DFT results

At the r2SCAN level, La₂Ga₃Si (No. 69) shows an absorptive part of the interband relative permittivity at 0.5 eV of 4.3, an absorptive part of the interband relative permittivity at 0.75 eV of 4.6, an absorptive part of the interband relative permittivity at 1 eV of 9.8, an absorptive part of the interband relative permittivity at 1.25 eV of 21, an absorptive part of the interband relative permittivity at 1.5 eV of 33 and an absorptive part of the interband relative permittivity at 2 eV of 17. According to r2SCAN, MnGa₂ (No. 123) has an absorptive part of the interband relative permittivity at 0.5 eV of 37, an absorptive part of the interband relative permittivity at 0.75 eV of 14, an absorptive part of the interband relative permittivity at 1 eV of 8.5, an absorptive part of the interband relative permittivity at 1.25 eV of 11, an absorptive part of the interband relative permittivity at 1.5 eV of 8.6 and an absorptive part of the interband relative permittivity at 2 eV of 12. At the r2SCAN level, MgPd₈ (No. 139) shows an absorptive part of the interband relative permittivity at 0.5 eV of 75, an absorptive part of the interband relative permittivity at 0.75 eV of 53, an absorptive part of the interband relative permittivity at 1 eV of 41, an absorptive part of the interband relative permittivity at 1.25 eV of 33, an absorptive part of the interband relative permittivity at 1.5 eV of 27 and an absorptive part of the interband relative permittivity at 2 eV of 18. At the r2SCAN level, YZrRuIr (No. 99) shows an absorptive part of the interband relative permittivity at 0.5 eV of 99, an absorptive part of the interband relative permittivity at 0.75 eV of 57, an absorptive part of the interband relative permittivity at 1 eV of 45, an absorptive part of the interband relative permittivity at 1.25 eV of 37, an absorptive part of the interband relative permittivity at 1.5 eV of 26 and an absorptive part of the interband relative permittivity at 2 eV of 15. According to r2SCAN, BaRhZn₂Ga (No. 123) has an absorptive part of the interband relative permittivity at 3 eV of 16 and an absorptive part of the interband relative permittivity at 5 eV of 6.9. According to r2SCAN, TiTaNbRh (No. 99) has an absorptive part of the interband relative permittivity at 0.5 eV of 96, an absorptive part of the interband relative permittivity at 0.75 eV of 74, an absorptive part of the interband relative permittivity at 1 eV of 59, an absorptive part of the interband relative permittivity at 1.25 eV of 48, an absorptive part of the interband relative permittivity at 1.5 eV of 32 and an absorptive part of the interband relative permittivity at 2 eV of 22. According to r2SCAN, Ca₃MgCu (No. 11) has an absorptive part of the interband relative permittivity at 0.5 eV of 79, an absorptive part of the interband relative permittivity at 0.75 eV of 45, an absorptive part of the interband relative permittivity at 1 eV of 24, an absorptive part of the interband relative permittivity at 1.25 eV of 16, an absorptive part of the interband relative permittivity at 1.5 eV of 9.7 and an absorptive part of the interband relative permittivity at 2 eV of 4.9. At the r2SCAN level, LaMg8Ir4 (I4/mmm) shows an absorptive part of the interband relative permittivity at 0.5 eV of 76, an absorptive part of the interband relative permittivity at 0.75 eV of 51, an absorptive part of the interband relative permittivity at 1 eV of 37, an absorptive part of the interband relative permittivity at 1.25 eV of 22, an absorptive part of the interband relative permittivity at 1.5 eV of 14 and an absorptive part of the interband relative permittivity at 2 eV of 12. At the r2SCAN level, La₄Pd₃Ge (No. 25) shows an absorptive part of the interband relative permittivity at 0.5 eV of 39, an absorptive part of the interband relative permittivity at 0.75 eV of 33, an absorptive part of the interband relative permittivity at 1 eV of 29, an absorptive part of the interband relative permittivity at 1.25 eV of 26, an absorptive part of the interband relative permittivity at 1.5 eV of 25 and an absorptive part of the interband relative permittivity at 2 eV of 16. According to r2SCAN+rVV10, LaCuI (P-3m1) has an absorptive part of the interband relative permittivity at 0.5 eV of 12, an absorptive part of the interband relative permittivity at 0.75 eV of 17, an absorptive part of the interband relative permittivity at 1 eV of 18, an absorptive part of the interband relative permittivity at 1.25 eV of 11, an absorptive part of the interband relative permittivity at 1.5 eV of 10 and an absorptive part of the interband relative permittivity at 2 eV of 3.2. According to r2SCAN, BaPd₂SnP (No. 129) has an absorptive part of the interband relative permittivity at 3 eV of 6.3 and an absorptive part of the interband relative permittivity at 5 eV of 7.3. According to r2SCAN, Hf₃Pt₂AuZn₃ (No. 189) has an absorptive part of the interband relative permittivity at 3 eV of 13 and an absorptive part of the interband relative permittivity at 5 eV of 9.8. At the r2SCAN level, Sc₂N (No. 166) shows an absorptive part of the interband relative permittivity at 0.5 eV of 30, an absorptive part of the interband relative permittivity at 0.75 eV of 25, an absorptive part of the interband relative permittivity at 1 eV of 19, an absorptive part of the interband relative permittivity at 1.25 eV of 21, an absorptive part of the interband relative permittivity at 1.5 eV of 13 and an absorptive part of the interband relative permittivity at 2 eV of 6.2. At the r2SCAN level, ordered SrAg₂In₁.₅Ga₀.₅ (No. 115) shows an absorptive part of the interband relative permittivity at 3 eV of 3.7 and an absorptive part of the interband relative permittivity at 5 eV of 4.2. At the r2SCAN level, Zn₄GaSn (No. 216) shows an absorptive part of the interband relative permittivity at 3 eV of 5.4 and an absorptive part of the interband relative permittivity at 5 eV of 1.1. According to r2SCAN, Ag7Zn (Fm-3m) has an absorptive part of the interband relative permittivity at 0.5 eV of 81, an absorptive part of the interband relative permittivity at 0.75 eV of 29, an absorptive part of the interband relative permittivity at 1 eV of 11, an absorptive part of the interband relative permittivity at 1.25 eV of 5.7, an absorptive part of the interband relative permittivity at 1.5 eV of 3.5 and an absorptive part of the interband relative permittivity at 2 eV of 1.9.